compound	symmetry	system	method	remark	result
Pb$_{3}$S$_{2}$Se	Cmcm, No. 63	-	DFT (PBE)	doubtful: the cells may differ in a second way, such as a distortion that only some of them made, so their differences needn't come from the stated change	relative energy vs. Imm2 ordering -0.670 meV per atom
Zn$_{2}$InAs	P6$_{3}$/mmc, No. 194	at a pressure of 2 GPa	DFT (PBEsol)	-	a 4.751 angstrom; c 7.951 angstrom; ρ$_{calc}$ 6.848 g/cm^3; mean nearest-neighbour distance 2.658 angstrom; ⟨d⟩ from the Zn site to its 11 NNs 2.973 angstrom